HSE12s run on Hg2Zn4SeTe5 in P3m1, No. 156 finished: calculated minimum direct band gap = 0.678 eV